First-principles data

r2SCAN gives W at the Cu(111)/Ru(0001) coincidence interface (most stable site, one solute atom per 0.72 nm², matched at 13:12 surface cells, rotated by 16.1°, Ru strained by -2.7% and -2.7%) (remark: an idealized interface, with no sites tried inside the Ru) a closest W-Ru separation at the solute atom of 2.46 angstrom, a closest W-Cu separation at the solute atom of 2.51 angstrom, a W solute charge from Bader analysis of 0.70 e, a Hirshfeld magnetic moment on the W solute atom of 0.00 μB and a volume of the Voronoi polyhedron around the W solute of 12.6 Å³.